Task: estimate the DFT-HSE06 result for GeSb2Te4 (GST124) (No. 160).
Answer: computed energy band gap 0.37 eV

Task: estimate the DFT-PBEsol result for a neutral carbon-site vacancy (VC) (next to 6 Ti) in HfTi3C2N2 (No. 25) (32-atom host supercell).
Answer: mean density of states in a window of roughly ±0.4 eV centred on EF 0.311 states/eV per atom

Task: estimate the PET-OMAD-S (machine-learned potential) result for Pt6Si2Ge (P-6).
Answer: elastic-constant Debye temperature TD 231.6 K

Task: estimate the DFT-PBEsol result for YScN2 (No. 12).
Answer: a-axis lattice constant 10.94 angstrom, lattice parameter b 3.300 angstrom, c-axis lattice parameter 5.731 angstrom, density ρ 5.281 g/cm^3, average nearest-neighbour interatomic distance 2.282 angstrom and lattice angle β of the conventional cell 100.1 °

Task: estimate the DFT-PBEsol result for Hf2ZrSnO8 (No. 121) (remark: doubtful: it includes the strain energy of another functional's geometry).
Answer: E_f -3.06 eV per atom

Q: What does PBE+D3(BJ) give for MoReS2Se2 (No. 8)?
A: The mean interlayer distance is 6.214 angstrom.

Task: estimate the optB88-vdW result for lanthanum substituting for calcium (LaCa) (5-fold site) in Ca2Mg4AsN3 (No. 1) (1 out of 6).
Answer: computed largest energy gap near the Fermi level 0.218 eV and computed energy gap between occupied and unoccupied states 0.000 eV

Task: estimate the DFT-r2SCAN result for the (11-20) face of CdHgTe2 (No. 156) (4.6 Å thick film).
Answer: surface energy per unit area 0.16 J m⁻²

Q: What does DFT-r2SCAN give for the (001) face of W3Mo2 (No. 12) (14.9 Å thick film)?
A: The surface energy per unit area is 3.55 J m⁻².

Q: What does PBEsol+D3 give for a freestanding sheet of SbGaSe2Te (No. 160) (3 ML)?
A: The computed energy band gap is 0.00 eV.

Q: What does DFT-HSE06 give for Hf substituting for Ta in Ba2LaTaO6 (R-3) (1 in 4)?
A: The computed largest energy gap near the Fermi level is 4.396 eV, the computed energy gap between occupied and unoccupied states is 0.446 eV, the total spin magnetic moment of the cell is 1 μ_B and the largest local spin magnetic moment μ_spin is 0.163 μ_B.

Task: estimate the PBE0@PBE result for the (110) face of SnSiO4 (No. 20) (15.8 Å thick film).
Answer: computed energy band gap 5.04 eV

Q: What does DFT-PBEsol give for a freestanding sheet of BiSbTe3?
A: The ionisation energy is 5.24 eV.

Task: estimate the PBEsol0 result for a neutral interstitial oxygen atom (O_{i}) in K5RbS6 (No. 38) (36-atom host supercell).
Answer: computed largest energy gap near the Fermi level 3.258 eV and computed energy gap between occupied and unoccupied states 3.258 eV

Q: What does LDA (VWN) give for the (111) surface of fluorite-type CoSi2 (Fm-3m) (15.5 Å film)?
A: The total density of states (TDOS) at EF is 0.486 states/eV per atom.

Q: What does r2SCANh give for the (11-20) face of Mg2Zn2S3Se (No. 156) (7.9 Å thick film)?
A: The computed energy band gap is 3.77 eV.

Q: What does DFT-PBE give for zirconium substituting for hafnium (ZrHf) in rock salt hafnium carbide (1 out of 16)?
A: The a-axis lattice constant is 4.651 angstrom, the average distance from the dopant site to its 6 nearest neighbors is 2.338 angstrom and the relative change in volume per atom is 0.255 %.

Task: estimate the DFT-PBEsol result for the (101) face of TaP4 (No. 123) (5.4 Å thick film).
Answer: workfunction 4.71 eV

Task: estimate the DFT-PBE result for nitrogen substituting for oxygen (NO) in α-quartz germania (No. 152) (1 out of 18).
Answer: total spin magnetic moment of the cell 1 μ_B

Q: What does DFT-r2SCAN give for A15 Nb3Ir?
A: The mean density of states in a window of roughly ±0.4 eV centred on EF is 0.663 states/eV per atom.

Q: What does SCAN give for a neutral germanium-site vacancy (VGe) in GeSiO4 (No. 65) (24-atom simulation cell, with respect to the elemental phases) (remark: doubtful: it includes the strain energy of another functional's geometry)?
A: The energy of formation is 11.61 eV.

Task: estimate the DFT-PBE result for layered hexagonal aluminum nitride.
Answer: a-axis lattice constant 3.312 angstrom and c-axis lattice parameter 4.188 angstrom

Q: What does r2SCAN+D3(BJ) give for a neutral interstitial hydrogen atom (H_{i}) in cubic aluminium fluoride (32-atom host supercell)?
A: The total spin magnetic moment of the cell is 1 μ_B and the largest local spin magnetic moment μ_spin is 0.272 μ_B.

Q: What does DFT-PBEsol give for a thin (110)-oriented layer of Co2GaAl (about 8 Å thick, with zinc in place of the outermost aluminum)?
A: The net spin moment is 0.10 μB/atom.